formula & symmetry & case & theory & remark & result \\
\hline
GaScSr$_2$S$_5$ & Cmc2$_1$ & Mg$_{\mathrm{Ga}}$ defect & HSE06 & further charges may be stable & (1+/1−) defect level above the top of the valence band 0.40 eV; (1+/1−) defect level below the bottom of the conduction band 2.53 eV \\
wurtz-stannite ZnAg$_2$SiS$_4$ & - & V$_{\mathrm{Si}}$ defect & HSE06 & - & (2+/1+) defect level above the top of the valence band 0.63 eV; (2+/1+) defect level below the bottom of the conduction band 1.91 eV; (1−/2−) defect level above the top of the valence band 1.29 eV; (1−/2−) defect level below the bottom of the conduction band 1.25 eV \\
zinc-blende CdS & F-43m & N on S's site & HSE06 & - & (3+/2+) defect level above the top of the valence band 0.27 eV; (3+/2+) defect level below the bottom of the conduction band 1.84 eV; (0/1−) defect level above the top of the valence band 0.65 eV; (0/1−) defect level below the bottom of the conduction band 1.46 eV \\
RbZn$_2$HP$_2$O$_8$ & P-1 & Rb$_{\mathrm{i}}$ defect & r2SCAN with HSE06 band edges & further charges may be stable & (1+/0) defect level above the top of the valence band 4.85 eV; (1+/0) defect level below the bottom of the conduction band 1.11 eV \\